{"formula": "SrAgBiSe₃", "sg": "P2₁/m", "case": "(101̄)-oriented surface, Sr-terminated, with Se beneath", "xc": "r²SCAN+rVV10", "surface energy σ [J m⁻²]": 0.60}
{"formula": "GaTaO₄", "sg": "C2/m", "case": "(001)-oriented surface, O-terminated, with O and GaO beneath", "xc": "DFT (r2SCAN)", "surface energy σ [J m⁻²]": 0.56}
{"formula": "Na₂SnO₃", "sg": "C2/c", "case": "(133̄)-oriented surface, O-terminated, with Na₂SnO beneath", "xc": "DFT (r2SCAN)", "surface energy σ [J m⁻²]": 0.81}
{"formula": "LaAuZn₃", "sg": "Cmcm", "case": "(101)-oriented surface, Zn-terminated, with LaAuZn beneath", "xc": "DFT (r2SCAN)", "surface energy σ [J m⁻²]": 1.15}
{"formula": "Pt₂ZnAl₂", "sg": "P3̄m1", "case": "(011̄1)-oriented surface, Al-terminated, with Pt beneath", "xc": "DFT (r2SCAN)", "surface energy σ [J m⁻²]": 1.27}
{"formula": "Ba2Cd(BO3)2", "sg": "C2/m", "case": "(001) surface, ending in Ba over 2 O", "xc": "DFT (r2SCAN)", "surface energy σ [J m⁻²]": 0.43}
{"formula": "VSe₄", "sg": "C2/c", "case": "(111̄)-oriented surface, terminated by 2 Se, with Se beneath", "xc": "r²SCAN+rVV10", "surface energy σ [J m⁻²]": 0.17}
{"formula": "GdAl₂Si₂", "sg": "P3̄m1", "case": "(101̄1)-oriented surface, Al-terminated, with Si beneath", "xc": "DFT (r2SCAN)", "surface energy σ [J m⁻²]": 0.85}
{"formula": "Ti₂VIn", "sg": "P4/mmm", "case": "(100)-oriented surface, terminated by a half-occupied layer of Ti, with VIn beneath", "xc": "DFT (r2SCAN)", "surface energy σ [J m⁻²]": 1.87}
{"formula": "Mg₃SeS₂", "sg": "Immm", "case": "(001)-oriented surface, terminated by a half-occupied layer of MgSe, with S beneath", "xc": "DFT (r2SCAN)", "surface energy σ [J m⁻²]": 0.62}
{"formula": "NaYbS2", "sg": "R-3m", "case": "(10-11) surface, ending in half a plane of S over half a plane of Yb, half a plane of S and Na", "xc": "DFT (r2SCAN)", "surface energy σ [J m⁻²]": 0.76}
{"formula": "Cu₃Sn", "sg": "I4/mmm", "case": "(001)-oriented surface, terminated by a half-occupied layer of CuSn, with 2 Cu beneath", "xc": "DFT (r2SCAN)", "surface energy σ [J m⁻²]": 1.26}
{"formula": "ScCu₂Si₂", "sg": "I4/mmm", "case": "(001)-oriented surface, terminated by a half-occupied layer of Sc, with Si beneath", "xc": "DFT (r2SCAN)", "surface energy σ [J m⁻²]": 1.88}
{"formula": "ordered Ca₃Sb₁.₅P₀.₅", "sg": "P2₁/c", "case": "(010)-oriented surface, Ca-terminated, with Ca and CaSb beneath", "xc": "r²SCAN+rVV10", "surface energy σ [J m⁻²]": 0.67}
{"formula": "Mo3S3I", "sg": "R-3", "case": "(11-20) surface, ending in S over MoS", "xc": "DFT (r2SCAN)", "surface energy σ [J m⁻²]": 0.44}
{"formula": "Cu", "case": "(111)-oriented surface, Cu-terminated, with Cu beneath", "measured": "Cu (Fm-3m): mean surface energy 1.72 J/m² (polycrystal)", "xc": "DFT (r2SCAN)", "surface energy σ [J m⁻²]": 1.59}
{"formula": "ZnMn₂F₆", "sg": "P4₂/mnm", "case": "(100)-oriented surface, terminated by 3 F, with ZnMn₂ beneath", "xc": "r²SCAN+U", "surface energy σ [J m⁻²]": 0.64}
{"formula": "α-La₂S₃", "case": "(201)-oriented surface, terminated by a half-occupied layer of S, with S (out of LaS), a half-occupied layer of La, La (out of LaS), a half-occupied layer of S and S beneath", "xc": "r²SCAN+rVV10", "surface energy σ [J m⁻²]": 0.79}
{"formula": "YbCuSi", "sg": "P63/mmc", "case": "(10-12) surface, ending in CuSi over 2 Yb", "xc": "DFT (r2SCAN)", "surface energy σ [J m⁻²]": 1.15}
{"formula": "Ti₂Co₃Ga", "sg": "P3̄m1", "case": "(112̄0)-oriented surface, Ti₂Co₃Ga-terminated, with Ti₂Co₃Ga beneath", "xc": "DFT (r2SCAN)", "surface energy σ [J m⁻²]": 2.37}
{"formula": "YSc₄Zn₅", "sg": "P4/mmm", "case": "(110)-oriented surface, YSc₄Zn₅-terminated, with YSc₄Zn₅ beneath", "xc": "DFT (r2SCAN)", "surface energy σ [J m⁻²]": 1.35}
{"formula": "LaAg2In", "sg": "Fm-3m", "case": "(100) surface, ending in half a plane of Ag over LaIn", "xc": "DFT (r2SCAN)", "surface energy σ [J m⁻²]": 1.01}
{"formula": "NH₄AsO₂", "sg": "P2₁/c", "case": "(102̄)-oriented surface, H-terminated, with N beneath", "xc": "r²SCAN+rVV10", "surface energy σ [J m⁻²]": 0.26}
{"formula": "YFe₂Si₂", "sg": "I4/mmm", "case": "(001)-oriented surface, terminated by a half-occupied layer of Y, with Si beneath", "xc": "DFT (r2SCAN)", "surface energy σ [J m⁻²]": 2.11}